Simulation summary

| formula | space group | case | experimental value | method | remark | result |
|---|---|---|---|---|---|---|
| CoTiF6 | Fm-3m | on the lattice of MnTiF6 | - | PBEsol | - | mean nearest-neighbor separation 1.920 angstrom; average of the 6 shortest interatomic distances from the Co site 2.051 angstrom |
| Ga7Ge5 | Cm | - | - | PET-OMAD-S (machine-learned potential) | doubtful | ΔEf 0.08 eV per atom |
| CoPtNi3Al3 | Amm2 | - | - | r2SCAN | - | ΔEf -0.49 eV per atom |
| tetragonal Fe3B | I-42m | under biaxial strain of -3.6% in the (100) plane | - | HSE06 | doubtful | V/N 10.1 Å³/atom |
| hexagonal Fe6AlSi | P-6m2 | - | Fe3Al0.5Si0.5 (alloy): saturation moment per atom = 1.38 μB (10 K, spontaneous magnetisation, vibrating sample magnetometer) | PBEsol+SOC | - | total magnetic moment per atom 1.48 μB per atom |
| rhombohedral LaCrS3 | R-3 | - | - | PBEsol | - | effective mass of electrons 0.62 m_0 |
| cubic Fe2CoGe | F-43m | - | - | PBEsol | - | C12 196.2 GPa; C44 136.2 GPa; largest single-site spin moment (m_max) 2.621 μB; E_MCA (positive: easy axis, negative: easy plane) 0.000 meV/atom; uniaxial magnetocrystalline anisotropy constant Ku (positive for easy axis) 0.000 MJ/m³; M_orb for the most magnetic atomic species 0.034 μB |
| monoclinic BeZnSe2 | Pm | - | - | HSE06 | - | energy relative to the Cm ordering 9.119 meV/atom |
| KCd2InS4 | I-42m | - | - | r2SCAN | doubtful: it relaxed to a cell whose proportions differ from the given one's by over 8% | incompressibility 33 GPa |
| Co2Ni3Al3 | Amm2 | - | - | BEEF-vdW | - | V/N 11.7 Å³/atom |
| orthorhombic Ta3WCN2 | Imm2 | - | - | PBEsol | - | ΔEf -0.78 eV per atom |
| Nb2MoWO10 | P-4m2 | - | - | PET-OMAD-S (machine-learned potential) | - | V/N 14.1 Å³/atom |
| rhombohedral HfTi2Cr2N5 | R3m | ordered R3m structure with 30% unlike-atom pairs | - | r2SCAN | not the ground state; doubtful | V/N 9.7 Å³/atom |
| orthorhombic ordered Cd0.2Hg0.6Mg0.2Se | Imm2 | 4.5 GPa | - | r2SCAN | - | V/N 26.7 Å³/atom |
| ordered GeS1.5Te0.5 | - | sheet, both in-plane lattice constants changed by -1.6% | - | r2SCAN | - | near-Fermi-level density of states (DOS, window half-width ≈ 0.2 eV) 0.222 states/eV per atom; mean in-plane 2D stress (positive = tensile) -1.900 N/m |
| rhombohedral Gd2Rh3Al | R-3m | 2.5 GPa | - | r2SCAN | - | near-Fermi-level density of states (DOS, window half-width ≈ 0.2 eV) 0.415 states/eV per atom; spin polarisation in the vicinity of the Fermi level 11.88 %; largest single-site spin moment (m_max) 7.122 μB |
| cubic MgYIr4 | F-43m | - | - | LDA | - | V/N 16.5 Å³/atom |
| tetragonal ordered Mg2Sc3Hf0.5Zr0.5 | I4/mmm | - | - | HISS | - | V/N 23.8 Å³/atom |
| hexagonal ZnSe | P63mc | - | ZnSe (F-43m): electronic permittivity = 5.7; ZnSe (cubic, F-43m): refractive index = 2.6 (single crystal, at 633 nm) | PBEsol | doubtful | orientationally averaged electronic relative permittivity εr,∞ 7.411; directionally averaged long-wavelength refractive index 2.722 |
| Sn2Se | P63/mmc | - | - | AM05 | - | ΔEf -0.14 eV per atom |
| hexagonal CaAgBi | P63mc | - | - | PET-OMat-S (machine-learned potential) | - | ΔEf -0.55 eV per atom |
| Co3Au3Ag2 | Pm | - | - | MACE-MPA-0 (machine-learned potential) | - | V/N 15.8 Å³/atom |
| trigonal NbCr3Al2C2 | P3m1 | -3% biaxial strain in (0001), no Poisson relaxation | - | HSE06 | - | ΔE vs. the undeformed cell 34.80 meV/atom; mean in-plane stress (negative in compression) -17.01 GPa |
| cubic CrPt6Cu | Fm-3m | - | - | PBEsol+DMFT | - | calculated band gap 0.00 eV |
| BaCa3Se4 | Imma | - | - | HSE06 | - | volumetric mass density 4.090 g/cm^3; mean nearest-neighbor separation 2.971 angstrom; lattice parameter a 6.175 angstrom; b 6.184 angstrom; c lattice constant 24.39 angstrom |
| orthorhombic Cs3H2F | Immm | - | - | PBEsol+D3 | doubtful | orientationally averaged effective hole mass (harmonic average) 0.999 m_0 |
| PtAgIr6 | P4/mmm | - | - | PBEsol | - | ΔEf 0.29 eV per atom |
| tetragonal ZrRe2Pd9 | P4/mmm | - | - | PET-OMat-S (machine-learned potential) | - | V/N 15.6 Å³/atom |
| monoclinic K6Na6BiAs3 | Cm | - | - | PET-MAD-S 1.6 (machine-learned potential) | without LO-TO splitting | highest Γ-point phonon frequency 189 1/cm |
| tetragonal SrIr2SiGe | I4mm | - | - | MACE-MPA-0 (machine-learned potential) | - | lowest zone-centre optic mode frequency (negative when imaginary) 110.0 1/cm |
| orthorhombic NiPd4In | Cmmm | - | - | PBEsol | - | calculated band gap 0.00 eV |
| CuC2N3 | Cmcm | -2% uniaxial strain along [001] | - | rev-vdW-DF2 | - | ΔE vs. the undeformed cell 1.212 meV/atom; σ (uniaxial, tension positive) -1.243 GPa |